{"formula": "CrGe", "sg": "P213", "case": "+1.5% biaxial strain in the (001) plane", "xc": "DFT-HSE06", "density of states within about 0.2 eV of the Fermi energy [states/eV per atom]": 0.506, "spin polarization P close to the Fermi level [%]": -27.87, "largest atomic spin magnetic moment [μB]": 3.616}
{"formula": "HfTiSi2C4", "sg": "P3m1", "xc": "DFT-HSE06", "lowest zone-center optical phonon frequency (negative if imaginary) [1/cm]": 43.86}
{"formula": "AuSbTe", "sg": "C2/c", "xc": "B3PW91", "calculated min. direct gap [eV]": 1.186}
{"formula": "rhombohedral MgCdSeTe", "sg": "R3m", "case": "1 GPa", "xc": "DFT-r2SCAN", "mean atomic volume [A^3/atom]": 30}